r²SCAN+rVV10 gives the reaction Hf-O + H2S → Hf-SH + H-O of one molecule with one Hf-O bond in glassy HfSiO<sub>4</sub> (product state at one 2.09 Å bond chosen for a low-energy transition state, attacked Hf bonded to 6 O, leaving O bonded to 3 Hf at 97° and 151° to that bond) (remark: a learned potential made the glass; other bonds change too; the attacked bond doesn't fully break) a Hf–O distance (attacked atom to leaving atom) of 2.24 Å, a separation between the Hf under attack and the incoming molecule's S of 2.77 Å, a distance between the attacking molecule's sulfur and the transferring hydrogen of 2.00 Å and a distance d(O–H) between the leaving and transferred atoms of 1.02 Å.
CCSD(T)//ωB97X-D3(BJ) gives the gas-phase protolysis Ta(CH3)3Cl2 + CH3OH → Ta(CH3O)(CH3)2Cl2 + CH4 (remark: the same calculation in ωB97M-V missed its lab check on transition metals' reaction enthalpies) an enthalpy of reaction at 298 K of -181.2 kJ/mol.
LAK on r²SCAN geometries predicts that an O atom (bonded to 1 Ga and 3 Zn; 2.84 Å from the defect) at an O vacancy holding one H (charge +1; as H on metal; the missing O was bonded to 1 Ga and 2 Zn; nearest metals Ga at 1.8 Å, Zn at 1.9 Å, Zn at 2.4 Å, Zn at 3.3 Å and Zn at 3.4 Å) in amorphous Ga-Zn-O with Ga:Zn = 1:2 (remark: such values missed their lab check; a learned potential made the glass) has a ¹⁷O quadrupole coupling constant (C_Q) of -2.34 MHz.
HSE06 on r²SCAN geometries gives an O atom (bonded to 1 In and 2 Ga at 1.85 to 2.12 Å) in amorphous In-Ga oxide (In:Ga = 1:1) (defect-free, quenched sample 5) (remark: such values missed their lab check; a learned potential made the glass) a ¹⁷O quadrupole coupling constant (C_Q) of 6.00 MHz.
rev-vdW-DF2//r²SCAN+rVV10 gives the etch step *Ga + *NH2 + HI(g) → *Ga-I + NH3(g) (HI turning NH2 into NH3) on GaN(10-10) surface with one NH<sub>2</sub> on every surface Ga atom and one H on every surface N atom (0.99 nm² supercell) (remark: not checked against measurements) a reaction energy from separated reactants to separated products of -0.98 eV and a ΔE<sub>r</sub> for the most favorable site identified (isolated reactants → isolated products) of -1.08 eV.
DFT-r2SCAN gives a Ga atom (bonded to 4 O at 1.82 to 1.91 Å) in amorphous In-Ga-O with In:Ga = 1:5 (no defects, quench #6) (remark: such values missed their lab check; a learned potential made the glass) a quadrupole interaction constant C_Q of the ⁷¹Ga nucleus of -10.0 MHz and an asymmetry η<sub>Q</sub> of the quadrupole coupling tensor of 0.84.
rev-vdW-DF2 gives atomic F on the Al-terminated θ-CuAl2(001) surface (most favorable site, 1.4 F atoms nm⁻²) (remark: not fully relaxed) a frequency ν of the softest of the three localized F modes with the host held fixed of 63 cm-1, a wavenumber ν̃ of the second highest of three localised fluorine vibrations in a static lattice of 120 cm-1 and a ν<sub>max</sub>(F) (highest of 3 modes, fixed host) of 554 cm-1.
HSE06 on r²SCAN+rVV10 geometries gives tetragonal (P42/nmc) ZrO2 with K on 6.25% of the cation sites and compensating vacancies on 4.69% of the O sites (stress-free, one quasi-random Zr30K2O61 cell) (remark: not checked against measurements; a more distorted form of the stress-free polar phase is lower; the tetragonal cell is distorted, and is tetragonal only on average; nearer to cubic than to tetragonal) a highest occupied state relative to that of the ferroelectric Pca2_1 phase (anion alignment) of 0.08 eV and a lowest unoccupied level relative to that of the polar Pca21 phase, aligned at the anions of 0.28 eV.
PBE0-D3(BJ) on r²SCAN+rVV10 geometries gives the reaction W-O + HBr → W-Br + H-O of one molecule with one W-O bond in glassy WO<sub>3</sub> (at one 1.7 Å bond picked for a low transition state, with the attacked W bonded to 4 O, and the leaving O to 1 W) (remark: a learned potential made the glass; its cells are open ones, with large voids) a calculated zone-centre energy gap of the cell prior to the molecule's arrival of 4.42 eV.
binary-encounter-Bethe (BEB) theory on Hartree-Fock orbitals with an ωB97M-V threshold predicts that gaseous NbCl4(NHtBu) (name: (tert-butylamido)tetrachloroniobium) (remark: not checked against measurements) has a total ionisation cross section σ<sub>ion</sub> for 70 eV electrons of 27.5 Å², a total ionisation cross section σ<sub>ion</sub> for 100 eV electrons of 26.9 Å², a total ionisation cross section σ<sub>ion</sub> for 200 eV electrons of 21.3 Å², a total ionisation cross section σ<sub>ion</sub> for 500 eV electrons of 12.5 Å² and a total ionisation cross section σ<sub>ion</sub> for 1000 eV electrons of 7.54 Å².
DFT-PBEsol predicts that the band of the Al-O stretch of OH bonded to two Al and Ru (one mode per cell) at the reacting site after the step Ru(chd)(CO)3 → Ru(chd)(CO)2* + CO (chd = 1,3-cyclohexadiene) on hydroxylated α-Al<sub>2</sub>O<sub>3</sub>(0001) slab bearing 15.3 bridging OH per square nanometer of surface (1.4 nm² supercell) (remark: such values missed their lab check in r2SCAN+rVV10; the product may have lower forms; less sure, as it couples to atoms that were held) has a harmonic normal-mode frequency of 572 cm-1.
DFT-r2SCAN gives a Zn atom (bonded to 4 O; 3.51 Å from the defect) at interstitial H (charge -1; as H on metal; nearest metals Ga at 1.6 Å, Ga at 2.0 Å, Ga at 2.9 Å, In at 3.0 Å and Zn at 3.3 Å) in amorphous phase of In-Ga-Zn-O with 1:3:6 cation stoichiometry (remark: not checked against measurements; a learned potential made the glass; usually not the lowest form at this charge; without the cell's charged background, about 0.2 eV higher per unit of positive charge; with the core hole its sign may differ) a Zn 1s BE shift (initial state only) vs. mean Zn BE of the defect-free film of -0.18 eV and a ΔE<sub>B</sub>(Zn 1s, initial state) with respect to the same site in the defect-free cell of 0.10 eV.
BEEF-vdW on rescaled rev-vdW-DF2 geometries predicts that interstitial boron just below the ruthenium (10-10) surface (B areal density 1.4 nm⁻², energetically preferred site in the top 2.15 Å of the solid) (remark: the same calculation in rev-vdW-DF2 missed its lab check on pure metals; a host atom moved far off its site) has a boron absorption energy (gas reference: BH<sub>3</sub> minus 3/2 H<sub>2</sub>, negative for exothermic uptake) of -0.57 eV and a relative energy (on-surface boron taken as zero) of 0.53 eV.
LDA on r²SCAN+rVV10 geometries gives a free-standing rutile (P42/mnm) TiO<sub>2</sub>(110) slab with 6 cation layers (2×1, bare, 2 Sc for Ti and 1 O vacancy per cell (38 Å²), dopants in the cation layer just beneath the outermost one) (remark: not checked against measurements) a solution energy (taking up bixbyite Sc2O3 and giving off rutile TiO2) of 0.862 eV per Sc and a vacuum-level step change ΔΔE_vac (doped minus undoped, dopant side minus opposite side) of -0.38 eV.
optB88-vdW//rev-vdW-DF2 gives the Co(PF<sub>3</sub>)<sub>4</sub> adsorbate on the Co/Si-terminated CoSi<sub>2</sub>(110) facet (remark: the same calculation in rev-vdW-DF2 missed its lab check; some starts fell apart, so it may be short-lived) a formation energy ΔE<sub>f</sub> with respect to solid cobalt and gaseous HF, PH<sub>3</sub> and H<sub>2</sub> of -8.41 eV.
DFT-r2SCAN predicts that O vacancy with 2 added H atoms near the amorphous La<sub>2</sub>O<sub>3</sub>/amorphous SiO<sub>2</sub> interface (distance from interface 1 into the amorphous La<sub>2</sub>O<sub>3</sub>: 1.8 Å) (remark: one site in one model; the defect moves or rebonds away from this site; a lower structure may be missing; the passivant doesn't stay bonded at the defect; an unsure charge correction; its depth differs with its charge; includes a wider rearrangement of the stack; not checked against measurements) has a H binding energy, positive when bound, referenced to 2 separate H_i 5.5 Å into a-La<sub>2</sub>O<sub>3</sub>, E<sub>F</sub> at mid-gap of a-La<sub>2</sub>O<sub>3</sub> of -0.77 eV.
finite-field PBEsol gives those unreacted N-H bonds that were held in place (19 per cell) around the step N-H* + Si(nPr)Cl3 → N-Si(nPr)Cl2* + HCl on β-Si<sub>3</sub>N<sub>4</sub>(0001) with NH<sub>2</sub> and NH coverages of 6.0 and 6.0 nm⁻² (1.5 nm² supercell) (remark: not checked against measurements; each bond is taken as a local mode) a sum of the infrared intensities of their stretching vibrations before the step, for light polarized along the surface normal of 193 km/mol.
PBEsol on HSE06 geometries predicts that the Ga–N complex (Ga<sub>In</sub>–N<sub>O</sub>) in bixbyite In<sub>2</sub>O<sub>3</sub> (Ia-3) (charge +2, spin 1/2, on the In site with 6 O at a mean 2.19 Å, about C1 symmetry, nucleus: Ga with 4 O at 1.91 to 2.05 Å and 1 N at 1.92 Å, part of the defect, 1.92 Å from the atom with the most spin) (remark: the isotropic part lacks core polarization) has an A<sub>iso</sub>(⁶⁹Ga) of -83.0 MHz and an axial hyperfine coupling constant b of ⁶⁹Ga (with A∥ = a + 2b) of 3.13 MHz.
r²SCAN molecular dynamics gives the recoil ejection of Br from the surface of (001) face of monoclinic HfO<sub>2</sub>, reconstructed while bare and then modified by replacing O with 2 Br at 2.8 per nm² (PKA: outermost Br with 1 Br–Hf bond to the surface, direction: outward normal, cell: 1.06 nm², temperature: 0 K) (remark: not checked against measurements; the fragment may still share charge with the slab where its flight was stopped) a minimum recoil kinetic energy needed to escape the surface of 5.58 eV and a recoil threshold energy normalised by the frozen-atom removal energy of 1.11.
DLPNO-CCSD(T)/CBS//B3LYP-D4 plus ωB97M-V/SMD solvation gives the aqueous cleavage of the Si-N bond of SiCl(OH)2-NHSiH3 (a cluster model of nitride with leftover Cl) by HO2⁻ (keeping its O-O bond) (1 M etchant, 3 more waters treated explicitly, associative channel) (remark: this method missed its lab check) a Gibbs free energy change for forming the third intermediate (adduct) from the isolated reactants at 25 °C of 11.8 kJ/mol, a G(TS4) − G(separated reactants) for Si-N cleavage at 25 °C of 13.4 kJ/mol and a free energy of the product complex with respect to the isolated reactants at 25 °C of -31.9 kJ/mol.
harmonic transition-state theory on r²SCAN+rVV10//rev-vdW-DF2 predicts that the reaction AlH3(N(CH3)3)* → AlH3* + N(CH3)3* on Al-terminated Al3Ti(110) precovered with 7.1 CH3 per nm² (1.4 nm² surface supercell) (remark: the same calculation in rev-vdW-DF2 missed its lab check on clean surfaces' barriers; an adsorbed state may be short-lived; the layer has a lower arrangement that the search missed; the search may have missed a lower arrangement of the layer; the layer is metastable; may be too fast, as any rise to the separated fragments isn't counted) has a log10(k<sub>1</sub>/s⁻¹), forward step, T = 200 °C of 10.3, a log10(k<sub>1</sub>/s⁻¹), forward step, T = 300 °C of 10.9 and a log10(k<sub>1</sub>/s⁻¹), forward step, T = 400 °C of 11.3.
PBEsol ΔSCF on HSE06 geometries gives an O atom (bonded to 1 Si at 1.58 Å and 1 Hf at 2.00 Å with an angle of 125°; 3.7 Å from the defect's centre; 0.7 Å into the amorphous SiO2 from the interface) at an O vacancy with added 2 F (charge 0; 0.7 Å into the orthorhombic Hf0.5Zr0.5O2 from the interface) in a stack of orthorhombic Hf<sub>0.5</sub>Zr<sub>0.5</sub>O<sub>2</sub>(100) film on an amorphous SiO<sub>2</sub> substrate (remark: atoms' shifts narrowly missed their lab check; one small model of the interface; the alloy is an ordered stand-in; includes this model's interface dipole) an O 1s BE shift with respect to the mean line of pristine o-Hf<sub>0.5</sub>Zr<sub>0.5</sub>O<sub>2</sub> of -0.37 eV, an initial-state effect on the O 1s core-level shift relative to the mean O 1s line of defect-free orthorhombic Hf<sub>0.5</sub>Zr<sub>0.5</sub>O<sub>2</sub> of -1.21 eV and an O 1s core-level shift due to final-state effects, taking as reference the mean line inside the defect-free orthorhombic Hf<sub>0.5</sub>Zr<sub>0.5</sub>O<sub>2</sub> film of 0.84 eV.
RPBE on rescaled r²SCAN geometries gives an additional S atom in a-Ti<sub>35</sub>Si<sub>22</sub>N<sub>43</sub> (in one cell, at the highest saddle of the easiest endless path, with nearby atoms Ti 2.26, Ti 2.28, Ti 2.33, Ti 2.33, N 2.38, Ti 2.38 Å away, without zero-point energy) (remark: not checked against measurements; for H in metallic glasses such barriers are mostly above the measured ones; a learned potential made the glass) an energy barrier to permeation per permeating atom measured from gas-phase S<sub>2</sub> (S = 1) of 2.38 eV.
LAK on r²SCAN geometries predicts that an O atom (bonded to 1 In and 3 Zn; 3.30 Å from the defect) at interstitial H (charge -1; as a hydroxyl; nearest metals Zn at 2.5 Å, In at 2.5 Å, Zn at 2.5 Å, In at 2.6 Å and Zn at 2.6 Å) in amorphous InGaZnO4 (cooled at 3 K/ps) (remark: such values missed their lab check; a learned potential made the glass; it may ionize in a larger cell; metals trap two of the electrons, and in HSE06 such forms are almost never as stable as charge +1; includes a lasting rearrangement of the glass) has a ¹⁷O quadrupole coupling constant (C_Q) of 3.97 MHz.
r²SCAN+rVV10 predicts that a Si dangling bond (backed by two Si and one O) near the interface of HfO2 on Si(001) (0.6 Å into the Si from interface 2, the lower (001) face of Si against HfO2, total charge 0, reaction: Si• + H2O → Si-OH + H) (remark: one path at one site in one model; the released atom ends up bonded, not free; not checked against measurements) has an energy of the reaction-path end point relative to the neutral dangling bond and H<sub>2</sub>O at infinite separation of -1.12 eV.
PBEsol ΔSCF on r²SCAN+rVV10 geometries predicts that a Xe atom (bonded to 2 F) of intact adsorbed XeF2 on bare anatase TiO2(101) (coverage 0.86 per nm²) (remark: not checked against measurements; at best metastable, as a reacted form is lower; less sure, as electrons probably drifted into a level that the hole pulls down) has a Xe 3d5/2 chemical shift referenced to the xenon atom bonded to 2 F in the free XeF<sub>2</sub> molecule of -1.44 eV.
RPBE//r²SCAN+rVV10 gives the ligand transfer F* + CCl4 → Cl* + CFCl3, which hands Cl to a top Hf atom (originally bonded to 6 F) on HfF<sub>4</sub>(100) surface (surface unit cell of 1.52 nm²) (remark: not checked against measurements) a ΔE<sub>ads</sub> before reaction (negative if bound) of 0.39 eV, a reaction energy from the separated reactants to the separated products of 0.14 eV, a ΔE<sub>rxn</sub> (separated reactants → adsorbed products, before desorption) of 1.28 eV and an E<sub>des</sub> of the gaseous product of -1.14 eV.
r²SCAN ΔSCF gives an In atom (with a share of the trapped electrons; neighbours O at 2.15, 2.15, 2.22 and 2.31 Å; H at 2.37 Å; nearest metal Ga at 2.74 Å; 2.03 Å from the defect) at an O vacancy holding one H (charge -1; as H on metal; the missing O was bonded to 1 In, 1 Ga and 2 Zn; nearest metals In at 2.0 Å, Zn at 2.0 Å, Zn at 2.1 Å, Ga at 2.2 Å and Zn at 3.4 Å) in amorphous phase of In-Ga-Zn-O with 1:1:2 cation stoichiometry (remark: not checked against measurements; a learned potential made the glass; metals trap two of the electrons, and in HSE06 such forms are almost never as stable as charge +1; without the cell's charged background, about 0.2 eV higher per unit of positive charge) an In 3d BE shift vs. mean In BE of the defect-free film of -0.26 eV.
DFT-r2SCAN predicts that interstitial Ag in Dy2O3 (Ia-3) (remark: the spin is unsure; a lower state may be missing; the guest may have taken a host atom's site) has a number of unpaired spins in charge state -1 of 0.0.
r²SCAN+rVV10 predicts that the etch step *Sr + *OH + HF(g) + HF(g) → *Sr-F + HF(g) + H2O(g) (HF turning OH into H2O, with a second HF as the proton's relay, with its F going to Sr) on hydroxylated tetragonal SrTiO<sub>3</sub>(001), SrO-terminated, with 3.3 OH bridging two Sr and 3.3 lattice OH per nm² (surface unit cell of 1.21 nm²) (remark: not checked against measurements; no saddle was found; the path doesn't form the gaseous product; the surface is metastable, as it has a lower form) has an activation energy from the initial state of 0.00 eV.
r²SCAN+rVV10 predicts that zinc blende AlN co-doped with 12.5% Ga and 12.5% Y on the cation sites (stress-free, Al<sub>36</sub>Ga<sub>6</sub>Y<sub>6</sub>N<sub>48</sub> SQS supercell, one configuration) has an effective coordination number of N of 3.7 and a mean bond length around N of 1.923 Å.
DD-PBE0 on r²SCAN geometries gives an extra Ir atom in amorphous SiBCN with 8% H (Fermi level at mid-gap) (remark: not checked against measurements; the glass is a bond-switching model; no lower charge was tried; the guest binds to a flaw of the glass in some cells) a ground-state charge state of -1 e.